- AlMgPt6 [P4/mmm, no. 123]: AM05 average DOS within approximately ±0.4 eV of the Fermi level 0.657 states/eV per atom
- LiNa2Rh3S6 [R-3, no. 148]: r2SCAN incompressibility 75 GPa
- Ga2Al3As5 [Cm]: HSE06 cell volume per atom 22.9 Å3/atom
- GaMg3Sn4 [Pmmm, no. 47]: HSE06 average DOS within approximately ±0.4 eV of the Fermi level 0.392 states/eV per atom
- Ga2Al8P4Sb5As [C2]: PBEsol calculated E_gap 0.67 eV
- 2H-tantalum disulfide [P6_3/mmc, no. 194], O at the S position, 1 out of 16: MACE-MPA-0 (machine-learned potential) (remark: doubtful: it includes the strain energy of another functional's geometry) substitution energy E_sub -1.79 eV
- Sr2CuZn7 [C222], Ni substituting for Zn (site 4 of 5), 1 in 21: r2SCAN lattice parameter a 6.194 angstrom, lattice constant b 6.210 angstrom, lattice constant c 10.16 angstrom, mean distance between the dopant and its 5 nearest neighbours 2.446 angstrom, ΔV_atom/V_atom -1.029 %
- Ge3MoNb4 [I4/mcm, no. 140], (1 0 1) slab, 6.8 Å slab: PBEsol work function Φ 4.10 eV
- Cs2BaI4 [C2/m], (010) surface, 7.6 Å film: HISS valence band maximum below the vacuum level 6.16 eV
- CoGaRuZr [F-43m, no. 216], neutral Zr antisite on the Ga site, periodic cell with 32 atoms: r2SCAN mean radial shift ⟨Δr⟩ of the defect's first neighbours (negative if inward) -0.003 angstrom, maximum atomic displacement in the host lattice 0.069 angstrom
- zirconium(IV) nitride (Zr3N4) [R-3m, no. 166], neutral vacancy on the Zr sublattice (6-fold site), periodic cell with 28 atoms: r2SCAN (remark: doubtful: the moment doesn't fit the electron count, so bands are partly filled on this k-mesh) calculated widest gap in the density of states around EF 0.485 eV, calculated gap between the highest occupied and lowest unoccupied levels 0.000 eV [experiment: undoped Zr3N4 (phase not stated): band gap 2.2 eV (approximate value)]
- HfNb5C4 [C2/m], (100) surface, 19.9 Å film: HSE06 (remark: doubtful: it includes the strain energy of another functional's geometry) γ_surf 2.36 J/m2
- LuAG garnet, Hf at the Lu position, 1 out of 12: MS2 (remark: doubtful: it includes the strain energy of another functional's geometry) substitution energy E_sub 2.39 eV
- SrSeO4 [I41/a], (001) surface, 9.1 Å film: PBEsol valence band maximum below the vacuum level 7.23 eV
- MgZn7S5Se3 [Cm], As substituting for S (site 3 of 5), 1 in 10: r2SCAN (remark: doubtful) total spin magnetic moment of the cell 0.333 Bohr magnetons, highest spin moment of any atom 0.104 Bohr magnetons
- Br2CaH2O2Pb [Cm, no. 8]: LDA (remark: doubtful: it includes the strain energy of another functional's geometry) ΔEf -1.80 eV per atom
- Ga3AlN3P [R3m]: PBEsol ΔEf -0.49 eV per atom
- Ba4O3 [P-43m], Sr substituting for Ba, 1 in 16: HISS calculated widest gap in the density of states around EF 2.265 eV, calculated gap between the highest occupied and lowest unoccupied levels 0.449 eV
- Hg3S7Zn4 [I-4m2, no. 119]: HSE06 calculated widest gap in the density of states around EF 1.711 eV, calculated gap between the highest occupied and lowest unoccupied levels 1.711 eV
- LiC2HO2 [P-1], (010) surface, 14.1 Å film: HSE06@PBE calculated min. direct gap 4.523 eV
- Cu2LaMgSi2 [C2/m, no. 12]: HSE06 average DOS within approximately ±0.4 eV of the Fermi level 0.298 states/eV per atom
- BaNb7O9 [P4/mmm, no. 123], Bi at the Nb position (site 3 of 3), 1 out of 14: PBEsol substitution energy E_sub 4.65 eV
- AuSn5P4 [I4/mmm], (100) surface, 7.8 Å film: rev-vdW-DF2 (remark: doubtful: it includes the strain energy of another functional's geometry) γ_surf 0.59 J/m2
- CGaTi3 [Cmcm, no. 63]: AM05 average DOS within approximately ±0.4 eV of the Fermi level 0.693 states/eV per atom
- PtTe [R-3m, no. 166], Ge at the Pt position, 1 out of 14: r2SCAN+rVV10 average DOS within approximately ±0.4 eV of the Fermi level 0.448 states/eV per atom
- Ba2Ge6Sr [Immm, no. 71], K at the Sr position, 1 out of 4: HSE06 average DOS within approximately ±0.4 eV of the Fermi level 0.219 states/eV per atom
- Ga2In4P3Sb3 [C2, no. 5], neutral vacancy on the Ga sublattice, vs. pure elements, 24 atoms/cell: r2SCAN+SOC (remark: doubtful: it includes the strain energy of another functional's geometry) ΔEf 2.69 eV
- Ni2P2Sc [I4/mmm, no. 139], (1 0 0) slab, 3.7 Å slab: HSE06 average DOS within approximately ±0.2 eV of the Fermi level 0.358 states/eV per atom
- CuPd2Pt [Cmcm, no. 63], (0 1 0) slab, 7.7 Å slab: r2SCAN mean nearest-neighbor separation 2.638 angstrom, film thickness (nucleus to nucleus) 5.816 angstrom, shortest interatomic distance d_min 2.585 angstrom
- Al6GaP7 [R3, no. 146], neutral interstitial Cu atom, periodic cell with 28 atoms: HSE06 calculated widest gap in the density of states around EF 2.109 eV, calculated gap between the highest occupied and lowest unoccupied levels 0.000 eV
- AuIn4Sb [R-3m, no. 166]: PBEsol average DOS within approximately ±0.2 eV of the Fermi level 0.415 states/eV per atom
- Pd7PtRu [Imm2, no. 44]: r2SCAN (remark: doubtful) average DOS within approximately ±0.4 eV of the Fermi level 0.975 states/eV per atom, highest spin moment of any atom 2.445 Bohr magnetons, mixing energy relative to RuPt8 and RuPd8 in the I4/mmm structure -10.64 meV/atom